DFT results

Crystal  Symmetry  System  Theory  Remark  Result
VTaC  P2_1/m  -  hybrid DFT (HSE06)  -  near-Fermi-level density of states (DOS, window half-width ≈ 0.2 eV) 0.233 states/eV per atom
In2PdNi  P4/mmm  strained +6.75% in shear between [001] and [100]  r2SCAN+SOC  -  near-Fermi-level density of states (DOS, window half-width ≈ 0.2 eV) 0.381 states/eV per atom; Fermi-surface average of vF 8.243 10⁵ m/s; E_strain 14.51 meV/atom; shear stress τ 4.327 GPa
Zr2MoAu  Fm-3m  -  MS2  -  near-Fermi-level density of states (DOS, window half-width ≈ 0.2 eV) 0.792 states/eV per atom; Fermi-surface average of vF 4.163 10⁵ m/s
Sr2BiSb2  Immm  lattice fixed to that of Ba2BiSb2  DFT-PBEsol  -  near-Fermi-level density of states (DOS, window half-width ≈ 0.2 eV) 0.441 states/eV per atom
TiMo3CN3  Pm-3m  -  DFT (LDA)  -  near-Fermi-level density of states (DOS, window half-width ≈ 0.2 eV) 0.548 states/eV per atom
Ti3Cu2  I4/mmm  lattice fixed to that of Zr3Cu2  mBEEF  -  near-Fermi-level density of states (DOS, window half-width ≈ 0.2 eV) 1.263 states/eV per atom
Mo2AsP  Pmc21  -  HISS  -  near-Fermi-level density of states (DOS, window half-width ≈ 0.2 eV) 0.295 states/eV per atom
rubidium hexafluorotungstate(V)  R-3  -  hybrid DFT (HSE06)  doubtful: the cells may be in different spin or electronic states, so their differences needn't come from the stated change  near-Fermi-level density of states (DOS, window half-width ≈ 0.2 eV) 0.665 states/eV per atom
Si4GeSn3  Cmm2  +4.5% biaxial strain in the (001) plane, other dimensions held  DFT (r2SCAN)  -  near-Fermi-level density of states (DOS, window half-width ≈ 0.2 eV) 0.025 states/eV per atom; E_strain 45.09 meV/atom; mean in-plane normal stress in the tension-positive convention 5.668 GPa
CaRu2Sb2  I4/mmm  -  WC  -  near-Fermi-level density of states (DOS, window half-width ≈ 0.2 eV) 0.370 states/eV per atom
SnGe2C  R3m  +1% equibiaxial strain in (0001)  v2-sregTM  -  near-Fermi-level density of states (DOS, window half-width ≈ 0.2 eV) 0.054 states/eV per atom
ZrWPtS6  P3m1  -  rVV10  -  near-Fermi-level density of states (DOS, window half-width ≈ 0.2 eV) 0.227 states/eV per atom; isotropic shear modulus μ (Hill approximation) 30.15 GPa; E_VRH 74.38 GPa; elastic stiffness coefficient c11 150.2 GPa; elastic stiffness coefficient c12 36.26 GPa; elastic stiffness coefficient c13 18.37 GPa
SnGePb6  P3m1  -  DFT (LDA)  -  near-Fermi-level density of states (DOS, window half-width ≈ 0.2 eV) 0.215 states/eV per atom
MgZrCuAg  F-43m  lattice fixed to that of MgZrAuAg  DFT (LDA)  -  near-Fermi-level density of states (DOS, window half-width ≈ 0.2 eV) 0.499 states/eV per atom; Fermi-surface average of vF 4.542 10⁵ m/s
Gd3NiAg2  P4/mmm  -  hybrid DFT (HSE06)  -  near-Fermi-level density of states (DOS, window half-width ≈ 0.2 eV) 0.631 states/eV per atom; spin polarization near the Fermi level 1.87 %; largest atomic spin magnetic moment 7.404 μ_B
Sr3AuN  Pm-3m  -  TM  -  near-Fermi-level density of states (DOS, window half-width ≈ 0.2 eV) 0.558 states/eV per atom